First-principles data

Crystal; Symmetry; Theory; Result
hexagonal ZrCu₃Al₂; P6/mmm, No. 191; r2SCAN; "reflectance at 450 nm 41 %; reflectance at 550 nm 45 %; reflectance at 633 nm 51 %; reflectance at 650 nm 52 %"
cubic Pd₂AgTe; Fm3̄m, No. 225; r2SCAN; average volume per atom 17.6 Å3/atom
orthorhombic Ni₂VBO₆; Pnma, No. 62; r²SCAN+U; "magnitude of the V quadrupole coupling constant 8.23 MHz; highest nuclear quadrupole resonance frequency of vanadium 1.58 MHz; electric field gradient (EFG) V_zz at boron nuclei 0.74 ×10²¹ V/m²; (V_xx − V_yy)/V_zz at the B site 0.80; magnitude of the B quadrupole coupling constant 0.721 MHz; highest nuclear quadrupole resonance frequency of boron 0.397 MHz"
rhombohedral MgIn₂SnBr₆; R3, No. 146; r²SCAN + SOC; "valence-band spin-splitting energy 32 meV; spin splitting of the conduction band 0.00 meV; CB spin-splitting coefficient α 0.09 eV Å"
orthorhombic Ba₃SiN₃H; Cmce, No. 64; r2SCAN; "NN Si–N separation 1.76 Å; NN Ba–N separation 2.57 Å; NN Ba–H separation 2.82 Å"
tetragonal Ba₂MgAg₃In₄; P4̄m2, No. 115; r2SCAN; formation enthalpy -0.36 eV atom⁻¹
Mg2PtCu; Fm-3m; r2SCAN; bulk modulus B 105 GPa
orthorhombic Cs₅(AsO₄)F₂; Amm2, No. 38; r²SCAN+rVV10; "energy above the convex hull 49 meV/atom; cohesive energy 3.88 eV atom⁻¹; mass density 4.74 g/cm3"
cubic MgGa₁₂; Im3̄, No. 204; r2SCAN; "small-sphere absorption in water over the 400–700 nm range 2.9 μm²/μm³; small-sphere absorption in water over the 700–1350 nm range 0.69 μm²/μm³"
cubic AgPd₄Se₈; F4̄3m, No. 216; r2SCAN; "free-carrier plasma energy without interband screening 2.43 eV; lowest plasmon frequency 18.20 eV; absorptance averaged over the solar spectrum in the opaque limit 50 %; light transmittance τ_v of a 10 nm layer 25 %; interband ε_2 averaged over 800–2500 nm 15"
monoclinic NaTl₃U₂Te₆; C2/m, No. 12; r²SCAN+rVV10; "occupation n_6s per Tl atom 1.9; occupied Tl 6s band centre relative to E_F -4.94 eV; occupation n_6p per Tl atom 1.1; occupation n_6d per U atom 2.5; occupation n_5f per U atom 2.9; occupied U 5f band centre relative to E_F -0.77 eV"
tetragonal TaPd; P4/nmm, No. 129; r2SCAN; interband ε_2 averaged over 800–2500 nm 23
tetragonal Ti₅FeIr₄; P4/mmm, No. 123; r2SCAN; calculated electronic band gap E_g with SOC included 0.00 eV
LaCu4In8; I4/mmm; r2SCAN; "small-sphere absorption in water over the 400–700 nm range 10 μm²/μm³; small-sphere absorption in water over the 700–1350 nm range 2.6 μm²/μm³"
hexagonal YMgGa; P6̄2m, No. 189; r2SCAN; "small-sphere absorption in water over the 400–700 nm range 15 μm²/μm³; small-sphere absorption in water over the 700–1350 nm range 3.5 μm²/μm³"
tetragonal V₃Au₂; I4/mmm, No. 139; r2SCAN; "plasma energy ħω_p 3.70 eV; √⟨v_F²⟩ 3.44 ×10⁵ m/s; ρλ 13.2 ×10⁻¹⁶ Ω m²; minimum plasma frequency 2.75 eV; highest plasma frequency ω_p in any direction 4.09 eV; ρ × λ (best axis) 10.7 ×10⁻¹⁶ Ω m²"
cubic TiCo₄In; F4̄3m, No. 216; r2SCAN; "plasma energy ħω_p 3.52 eV; √⟨v_F²⟩ 2.11 ×10⁵ m/s; ρλ 8.90 ×10⁻¹⁶ Ω m²; transport spin polarization P_t -2 %"
monoclinic Li₂NiO₃; C2/m, No. 12; r²SCAN+U; "conduction-band effective mass at 9° from [101] 1.2 mₑ; electron effective mass along the b axis 2.3 mₑ; conduction-band effective mass at 10° from [101̄] 3.7 mₑ"
C20H16Br2Fe2; P21/c; r²SCAN+rVV10; "occupation n_3d per Fe atom 6.7; occupied Fe 3d band center relative to the valence band maximum -0.71 eV; occupation n_2p per C atom 3.1; occupation n_1s per H atom 0.7; occupied H 1s band center relative to the valence band maximum -7.12 eV; occupation n_4p per Br atom 5.1"
monoclinic C₃H₄N₄O₂; P2₁/c, No. 14; HSE06; "calculated E_g (direct) 6.33 eV; calculated electronic band gap E_g with SOC included 6.33 eV"
Fe4Rh2Pd3; P-3m1; r2SCAN; bulk modulus B 190 GPa
tetragonal Pd₉Ga₂Bi; P4/mmm, No. 123; r2SCAN; "magnitude of the Bi quadrupole coupling constant 89.5 MHz; highest nuclear quadrupole resonance frequency of bismuth 14.9 MHz"
orthorhombic Ca₅PdAu₂; Pbam, No. 55; r2SCAN; density of states at the Fermi level with spin-orbit coupling 0.54 per eV per atom
Ba5SrCa2; Pmc21; r2SCAN; formation enthalpy -0.02 eV atom⁻¹